Simulation summary

compound & case & functional & remark & result \\
\hline
amorphous SiO$_2$ slab terminated with OH at an areal density of 4.1 nm⁻² & etch step (*O)SiF3 + HF(g) + iPrOH(g) → *OH + CH3(CH(CH3)(OH))(g) + SiF4(g) (HF breaking the last Si-O back bond, with iPrOH as the proton's relay; once the site has reacted with 2 HF), Si center with bond distances of 1.56, 1.57 and 1.57 Å to F and 1.60 Å to O before reaction, 1.60 Å bond cleaved, 1.45 nm² simulation cell & r2SCAN+rVV10 & one patch of a glass that a learned potential made; one site of one small amorphous model; the surface is metastable, as it has a lower form & outward surface dipole change per cell from before to after the step, with any gas-phase product removed 0.10 e Å \\
(100) silicon with a 2×1 dimer reconstruction and every dimer atom singly Br-terminated & etch step (*Si)2SiBr2 + HCl(g) → (*Si)SiBr2Cl + *SiH (HCl breaking the Si-Si back bond; once the site has reacted with 1 Br2), A$_{cell}$ = 1.18 nm² & r2SCAN+rVV10 & includes the strain of a crowded layer; one ligand starts as a bridge to another atom & Δμ$_⊥$ per cell (initial surface → TS, outward positive) -0.09 e Å; Hirshfeld atomic charge q(Cl) of the reacting atom at the TS -0.16 e; Hirshfeld atomic charge q(H) of the reacting atom at the TS -0.03 e; dipole change Δμ per cell along the outward surface normal (adsorbed-product state minus starting surface) 0.01 e Å \\